Task: estimate the r2SCAN+rVV10 result for NiSr2Ba (space group No. 63).
Answer: ω_p 1.76 eV, rms electron group velocity at E_F 3.11 ×10⁵ m/s, ρ_0λ product 52.7 ×10⁻¹⁶ Ω m², plasma frequency along the direction where it is lowest 1.68 eV, largest principal plasma frequency 1.91 eV and resistivity scaling figure of merit ρλ for the best axis 48.0 ×10⁻¹⁶ Ω m²

Q: What does r2SCAN meta-GGA give for Sr3Ca2Rh2 (space group C2/m)?
A: The ω_p is 2.88 eV, the rms electron group velocity at E_F is 4.52 ×10⁵ m/s, the ρ_0λ product is 27.8 ×10⁻¹⁶ Ω m², the plasma frequency along the direction where it is lowest is 2.32 eV, the largest principal plasma frequency is 3.34 eV and the resistivity scaling figure of merit ρλ for the best axis is 21.2 ×10⁻¹⁶ Ω m².

Q: What does r2SCAN meta-GGA give for TaRh3 (space group R-3m)?
A: The ω_p is 4.53 eV, the rms electron group velocity at E_F is 4.84 ×10⁵ m/s, the ρ_0λ product is 12.3 ×10⁻¹⁶ Ω m², the plasma frequency along the direction where it is lowest is 3.53 eV, the largest principal plasma frequency is 4.95 eV and the resistivity scaling figure of merit ρλ for the best axis is 10.7 ×10⁻¹⁶ Ω m².

Task: estimate the r2SCAN meta-GGA result for Zr6PdBi2 (space group P-62m).
Answer: ω_p 3.14 eV, rms electron group velocity at E_F 3.63 ×10⁵ m/s, ρ_0λ product 18.6 ×10⁻¹⁶ Ω m², plasma frequency along the direction where it is lowest 1.65 eV, largest principal plasma frequency 4.92 eV and resistivity scaling figure of merit ρλ for the best axis 7.74 ×10⁻¹⁶ Ω m²

Q: What does r2SCAN meta-GGA give for InFe6Sc12 (space group No. 204)?
A: The ω_p is 1.64 eV, the rms electron group velocity at E_F is 1.49 ×10⁵ m/s, the ρ_0λ product is 29.7 ×10⁻¹⁶ Ω m² and the transport spin polarization P_t is 13 %.

Q: What does r2SCAN meta-GGA give for Mn22GeC6 (space group No. 2)?
A: The ω_p is 1.08 eV, the rms electron group velocity at E_F is 0.89 ×10⁵ m/s, the ρ_0λ product is 40.1 ×10⁻¹⁶ Ω m², the plasma frequency along the direction where it is lowest is 0.90 eV, the largest principal plasma frequency is 1.19 eV and the resistivity scaling figure of merit ρλ for the best axis is 33.4 ×10⁻¹⁶ Ω m².

Task: estimate the r2SCAN meta-GGA result for AcSi7P10 (space group No. 1).
Answer: ω_p 2.51 eV, rms electron group velocity at E_F 4.73 ×10⁵ m/s, ρ_0λ product 39.8 ×10⁻¹⁶ Ω m², plasma frequency along the direction where it is lowest 2.10 eV, largest principal plasma frequency 2.86 eV and resistivity scaling figure of merit ρλ for the best axis 32.3 ×10⁻¹⁶ Ω m²

Task: estimate the r2SCAN meta-GGA result for SnY6Se3S2 (space group No. 12).
Answer: ω_p 3.00 eV, rms electron group velocity at E_F 4.96 ×10⁵ m/s, ρ_0λ product 29.2 ×10⁻¹⁶ Ω m², plasma frequency along the direction where it is lowest 2.50 eV, largest principal plasma frequency 3.73 eV and resistivity scaling figure of merit ρλ for the best axis 19.6 ×10⁻¹⁶ Ω m²